First-principles data

Within hybrid DFT (HSE06), a S<sub>C</sub><sup>0</sup> center (next to 6 Zr) in HfZrCS (space group P-3m1) (32-atom simulation cell, with respect to the elemental phases) (remark: doubtful: it includes the strain energy of another functional's geometry) is found to have an E<sub>form</sub> of 0.3 eV.

Within rev-vdW-DF2, a 2D sheet of alpha-TiCl<sub>3</sub> (space group R-3) (1 monolayer) is found to have a net spin moment of 0.2 μB per atom.

Within DFT (PBEsol), La<sub>3</sub>Zn<sub>2</sub> (space group I4/mmm) is found to have a cell parameter a of 3.744 Å and a unit-cell parameter c of 19.02 Å.

A V<sub>As</sub><sup>0</sup> center in B<sub>2</sub>AsP (space group P-4m2) (32-atom simulation cell, with respect to the elemental phases) was studied in DFT-LDA (remark: doubtful: it includes the strain energy of another functional's geometry), where its E<sub>form</sub> equals 5.5 eV.

Within DFT (r2SCAN), a neutral Ti vacancy in Ti2MoAl (space group P4/mmm) (32-atom cell) is found to have a density of states within about 0.4 eV of the Fermi energy of 0.759 states/eV per atom.

A V<sub>Fe</sub><sup>0</sup> center in Fe<sub>2</sub>Pd<sub>9</sub>Ni (space group P4/mmm) (48-atom supercell) was studied in DFT (r2SCAN), where its density of states within about 0.4 eV of the Fermi energy equals 0.853 states/eV per atom, its degree of spin polarisation around E<sub>F</sub> equals -46.19 % and its maximum spin magnetic moment on a single atom equals 3.567 Bohr magnetons.

Co3CuAl2 (space group P4mm) was studied in AM05, where its density of states within about 0.4 eV of the Fermi energy equals 0.858 states/eV per atom, its degree of spin polarisation around E<sub>F</sub> equals -32.49 % and its maximum spin magnetic moment on a single atom equals 1.330 Bohr magnetons.

A (010) slab of Ge<sub>5</sub>S<sub>2</sub>SeTe<sub>2</sub> (space group Cm) (7.9 Å thick) was studied in WC, where its conduction band minimum below the vacuum level equals 4.4 eV.

MgScZr<sub>2</sub> (space group Pmm2) was studied in hybrid DFT (HSE06), where its calculated energy gap equals 0.0 eV.

A (010) slab of BaPdIn (space group C2/m) (9.5 Å thick) was studied in hybrid DFT (HSE06), where its workfunction equals 3.0 eV.

A V<sub>Pt</sub><sup>0</sup> center in Hf<sub>6</sub>PtBi (space group Pm-3) (32-atom simulation cell, with respect to the elemental phases) was studied in MS1 (remark: doubtful: it includes the strain energy of another functional's geometry), where its E<sub>form</sub> equals 5.4 eV.

Within DD-r²SCANH, SiO2 (space group P1) is found to have a calculated largest energy gap near the Fermi level of 11.07 eV and a calculated electronic gap between occupied and empty levels of 11.07 eV. When SiO2 (amorphous) is measured, the band gap is 8.9 eV (approximate).